Computed values

| crystal | symmetry | system | functional | remark | result | experiment |
|---|---|---|---|---|---|---|
| ZnS | P3m1, trigonal | - | DFT (r2SCAN) | - | strongest infrared line 274 cm-1; strongest infrared line's intensity 345 km/mol; total infrared intensity 535 km/mol; highest polar longitudinal frequency 343 cm-1 | ZnS (phase not stated): zone-centre LO phonon = 349 cm⁻¹ (298 K, Raman scattering) |
| MoO(SO4) | P-1, triclinic | - | r2SCAN+U | - | highest phonon frequency 1269 cm-1; highest longitudinal phonon frequency at gamma 1256 cm-1; mean phonon frequency 493 cm-1; Debye temperature of the mean phonon frequency 946 K; widest phonon gap 233 cm-1; zero point energy 91.7 meV/atom | - |
| Sr6YFe(BO3)6 | R-3 | at 600 K | r2SCAN+U | - | lattice thermal conductivity 1.2 W/(m K); isotopically pure lattice thermal conductivity 1.2 W/(m K); lattice thermal conductivity in 100 nm grains 1.2 W/(m K); lattice thermal diffusivity 0.42 mm²/s; isochoric heat capacity 2.91 MJ/(m³ K); heat capacity weighted anharmonic linewidth percent of frequency 6.0 | - |
| Ca2AuAs | Fm-3m, cubic | - | DFT (r2SCAN) | - | mean phonon frequency (Ca) 157 cm-1; mean phonon frequency (Au) 46 cm-1; mean phonon frequency (As) 112 cm-1 | - |
| HfNiSi | Pnma, orthorhombic | - | DFT (r2SCAN) | - | thermal expansion at 300 K (a) 7.1 ppm/K; thermal expansion at 300 K (b) 11.7 ppm/K; thermal expansion at 300 K (c) 5.9 ppm/K | - |
| NaSmS2 | R-3m, rhombohedral | - | DFT (r2SCAN) | - | formation energy -2.11 eV per atom | - |
| MnSbS2Br | C2/m | - | r2SCAN+rVV10 | - | nearest neighbours (Sb–S) 2.49 Å; nearest neighbours (Mn–S) 2.50 Å; nearest neighbours (Mn–Br) 2.65 Å | - |
| K4PbO4 | P-1, triclinic | - | DFT (r2SCAN) | without LO-TO splitting | highest zone-center phonon frequency 570 cm⁻¹ | - |
| BaSe2S | P-421m, tetragonal | valence-band holes | r2SCAN + SOC | The undoped crystal's own electrons and holes change the coefficient by 10 μV/K or more up to 10¹⁸ per cm³ at 900 K, and the second set's often at heavier doping and lower temperature too. Those values hang on the gap, and on giving electrons and holes the same relaxation time. r2SCAN usually makes a gap too narrow. HSE06 gives these bands a gap of 1.86 eV | Seebeck coefficient at 300 K (doping 1e+18 per cm³) 581 μV/K; Seebeck coefficient at 300 K (doping 1e+19 per cm³) 388 μV/K; Seebeck coefficient at 300 K (doping 1e+20 per cm³) 228 μV/K; Seebeck coefficient at 300 K (doping 1e+21 per cm³) 136 μV/K | - |
| half-Heusler TiRhBi | - | - | DFT (r2SCAN) | - | strongest infrared line 208 cm-1; strongest infrared line's intensity 1364 km/mol; total infrared intensity 1407 km/mol; highest polar longitudinal frequency 251 cm-1 | - |
| Fe2B2O5 | P-1, triclinic | - | r2SCAN+U and HSE06 | - | strongest infrared line 1379 cm-1; strongest infrared line's intensity 2517 km/mol; total infrared intensity 7705 km/mol; highest polar longitudinal frequency 1547 cm-1 | - |
| Cu2MgSnS4 | I-42m | - | DFT (r2SCAN) | - | rms displacement along one axis at 0 K (Cu) 0.055 Å; rms displacement along one axis at 0 K (Mg) 0.060 Å; rms displacement along one axis at 0 K (Sn) 0.039 Å; rms displacement along one axis at 0 K (S) 0.052 Å | - |
| Ba3ZnB5O10(PO4) | Pmn21, orthorhombic | at 600 K | DFT (r2SCAN) | - | lattice thermal conductivity (a) 1.3 W/(m K); lattice thermal conductivity (b) 0.87 W/(m K); lattice thermal conductivity (c) 1.1 W/(m K) | - |
| CaNbO3 | Pnma, orthorhombic | - | DFT (r2SCAN) | - | volume 12.2 Å³ per atom | - |
| BaGeOF4 | Pbcm, orthorhombic | - | DFT (r2SCAN) | without LO-TO splitting | highest zone-center phonon frequency 851 cm⁻¹ | - |
| Na4Ag2AsP | Amm2 | - | DFT (r2SCAN) | - | rms displacement at 298 K (Na, a) 0.177 Å; rms displacement at 298 K (Na, b) 0.145 Å; rms displacement at 298 K (Na, c) 0.153 Å; rms displacement at 298 K (Ag, a) 0.100 Å; rms displacement at 298 K (Ag, b) 0.149 Å; rms displacement at 298 K (Ag, c) 0.119 Å | - |
| rock-salt RbH | Fm-3m | holes | r2SCAN + SOC | - | Seebeck coefficient at 600 K (doping 1e+18 per cm³) 738 μV/K; Seebeck coefficient at 600 K (doping 1e+19 per cm³) 540 μV/K; Seebeck coefficient at 600 K (doping 1e+20 per cm³) 344 μV/K; Seebeck coefficient at 600 K (doping 1e+21 per cm³) 164 μV/K | - |
| MgHg2Te3 | Cmc21 | holes | r2SCAN + SOC | The undoped crystal's own electrons and holes change the coefficient by 10 μV/K or more up to 10¹⁸ per cm³ at 600 K and up to 10¹⁹ at 900 K, and the second set's often at heavier doping and lower temperature too. Those values, of which some even have their sign reversed, hang on the gap, and on giving electrons and holes the same relaxation time. r2SCAN usually makes a gap too narrow. HSE06 gives these bands a gap of 0.83 eV | Seebeck coefficient at 600 K (doping 1e+18 per cm³) 540 μV/K; Seebeck coefficient at 600 K (doping 1e+19 per cm³) 370 μV/K; Seebeck coefficient at 600 K (doping 1e+20 per cm³) 189 μV/K; Seebeck coefficient at 600 K (doping 1e+21 per cm³) 58 μV/K | - |
| K2PdC2 | P-3m1, trigonal | - | DFT (r2SCAN) | - | strongest infrared line 313 cm-1; strongest infrared line's intensity 155 km/mol; total infrared intensity 434 km/mol; highest polar longitudinal frequency 515 cm-1 | - |
| Dy2O2(CN2) | P-3m1, trigonal | - | DFT (r2SCAN) | - | isochoric specific heat at 298 K 0.319 J/(g K) | - |
| high-temperature monoclinic CrI3 | - | at 600 K | r2SCAN+U+rVV10 | - | cubic forces at classical thermal displacements percent of harmonic 25; four phonon percent of heat carrying phonons scattering 14; tunnelling percent of conductivity 7 | - |
| wurtzite CdO | P63mc, hexagonal | free carriers (electrons) | r2SCAN + SOC | The undoped crystal's own electrons and holes change the coefficient by 10 μV/K or more up to 10¹⁸ per cm³ at 600 K and up to 10¹⁹ at 900 K, and the second set's often at heavier doping and lower temperature too. Those values hang on the gap, and on giving electrons and holes the same relaxation time. r2SCAN usually makes a gap too narrow. HSE06 gives these bands a gap of 1.10 eV | highest power factor over relaxation time (300 K) 0.89 ×10¹⁰ W/(m K² s); highest power factor over relaxation time (600 K) 2.8 ×10¹⁰ W/(m K² s); highest power factor over relaxation time (900 K) 5.8 ×10¹⁰ W/(m K² s) | - |
| Na2Ga2GeS6 | Fdd2, orthorhombic | - | DFT (r2SCAN) | - | largest longitudinal e 0.54 C/m²; size of hydrostatic d 0.5 pC/N | - |
| SrSn3Se4 | Pm, monoclinic | - | r2SCAN+rVV10 | - | highest phonon frequency 205 cm-1; highest longitudinal phonon frequency at gamma 205 cm-1; mean phonon frequency 107 cm-1; Debye temperature of the mean phonon frequency 206 K; widest phonon gap 0 cm-1; zero point energy 20.0 meV/atom | - |